Crystal, Method, Result
"Mo(CH2CHCH2)4 + Si2H6 → Mo(CH2CHCH2)3(SiH3) + SiH3CH2CHCH2 (silylation, gas phase)", ωB97X-D3(BJ), Mo-C distance (reacting bond in the first reactant) 2.29 Å; Mo-C Mayer bond order (reacting bond in the first reactant) 1.93; Hirshfeld charge on the Mo in the first reactant 0.48 e; Si-Si distance (reacting bond in the second reactant) 2.33 Å; Si-Si Mayer bond order (reacting bond in the second reactant) 0.95; Hirshfeld charge on the Si at the reaction site in the second reactant 0.2 e
bimolecular gas-phase exchange MoO(CH3)2Cl2 + Al(CH3)3 → MoO(CH3)3Cl + Al(CH3)2Cl, ωB97X-D3(BJ), Mo-C distance (new bond in the first product) 2.11 Å; Mo-C Mayer bond order (new bond in the first product) 1.09; Hirshfeld charge on the Mo in the first product 0.78 e; Al-Cl distance (new bond in the second product) 2.11 Å; Al-Cl Mayer bond order (new bond in the second product) 1.14; Hirshfeld charge on the Al in the second product 0.58 e